r²SCAN+rVV10 run on BiNbO4 (space group I41/a) finished: magnetization M = 0.00 Bohr magnetons per atom
r²SCAN+rVV10 run on Al1 I7 Mo1 Rb1 (space group P2_1) finished: magnetization M = 0.00 Bohr magnetons per atom
r²SCAN run on HfNiB4 (space group Cmmm) finished: magnetization M = 0.00 Bohr magnetons per atom
r²SCAN run on Cd1 Li3 (space group Pm-3m) finished: magnetization M = 0.00 Bohr magnetons per atom
r²SCAN run on Li1 Pr1 Pt1 Sn1 (space group Pnnm) (remark: 4f moments left out) finished: magnetization M = 0.00 Bohr magnetons per atom
r²SCAN+U run on FeVSiO5 (space group C2/c) finished: magnetization M = 0.38 Bohr magnetons per atom
r²SCAN+U run on Cd1 Cu1 Fe4 O8 (space group Cm) finished: magnetization M = 0.79 Bohr magnetons per atom
r²SCAN run on Cu1 Ga1 Te4 Zn2 (space group I-42m) finished: magnetization M = 0.00 Bohr magnetons per atom
GGA-PBE run on Cr1 Zn1 (space group P4/mmm) finished: magnetization M = 0.00 Bohr magnetons per atom
r²SCAN+rVV10 run on KMnSbF6 (space group C2/m) (remark: the magnetic order is undecided) finished: magnetization M = 0.56 Bohr magnetons per atom
r²SCAN+rVV10 run on Cu1 Hg1 Rb1 S2 (space group Cccm) finished: magnetization M = 0.00 Bohr magnetons per atom
GGA-PBE run on Ba6 Eu1 S7 (space group R-3) finished: magnetization M = 0.50 Bohr magnetons per atom